Computed values

polar orthorhombic Hf0.5Zr0.5O2(111) thin film (space group Pca2_1) with rhodium (111) top and bottom electrodes shorted together, 6 cation planes thick, ordered alloy, fcc Rh strained to fit the film, abrupt single-domain model, polarization counted from cubic fluorite, with 1/2 O added and 1/2 H added for each outermost cation at its top interface, polarized toward the top interface, at the interface that the polarization points toward | r2SCAN+rVV10 (remark: not checked against measurements) | greatest height of the film's O beyond its outermost cations: 1.85 Å
ferroelectric Pca2_1 ZrO2(001) film sandwiched between Ti-terminated TiN(111) electrodes under short-circuit conditions, 8 cation planes thick, rock-salt TiN strained to fit the film, abrupt single-domain model, polarization counted from cubic fluorite, with 1/2 N added for each outermost cation at its top interface, polarized away from the top interface, at the interface that the polarization points away from | r2SCAN+rVV10 (remark: not checked against measurements) | greatest height of the film's O beyond its outermost cations: 1.68 Å